Computed values

Q: What does PBEsol on r²SCAN+rVV10 geometries give for a substrate-free HfO2 film with a thickness of 6 cation layers, cut parallel to the (001) plane of the polar Pca21 crystal (polar c axis, 2 HF adsorbed on each surface per 26 Å² cell, surfaces labeled by the as-cut polarization) (remark: not checked against measurements; the film left that phase as it relaxed, and what it became depends on the search)?
A: The surface excess energy per unit area relative to the parent crystal and gaseous HF at 0 K, averaged over both sides is -0.990 J/m^2 and the excess energy over the bulk monoclinic (P21/c) polymorph and free HF molecules at 0 K is -209.8 meV per cation.

Q: What does LDA on r²SCAN+rVV10 geometries give for a substrate-free ZrO2 film with a thickness of 8 cation layers, cut parallel to the (101) plane of the polar Pca21 crystal (polar axis along c, 1×2 cell, OH⁻ added to the positive face and H⁺ to the negative face, 1 of each per 74 Å² cell) (remark: not checked against measurements; includes the effect of the field from its faces' net charge)?
A: The surface excess energy per unit area relative to the parent crystal and gaseous H2O at 0 K, averaged over both sides is 1.624 J/m^2, the excess energy over the bulk monoclinic (P21/c) polymorph and free H2O molecules at 0 K is 509.9 meV per cation and the total-energy change per pair of compensating surface charges, relative to the bare film, with H2O consumed (negative if favored) is -3.692 eV.

Q: What does r²SCAN on r²SCAN+rVV10 geometries give for a substrate-free Hf0.5Zr0.5O2 film with a thickness of 5 cation layers, cut parallel to the (101) plane of the polar Pca21 crystal (clean slab, c as the polar axis, Hf layers alternating with Zr layers) (remark: not checked against measurements; includes the effect of the field from its faces' net charge; it may have no barrier to the lower form; only metastable)?
A: The surface excess energy per unit area relative to the parent crystal, averaged over both sides is 1.868 J/m^2 and the energy with respect to the bulk monoclinic (P21/c) phase is 912.8 meV per cation.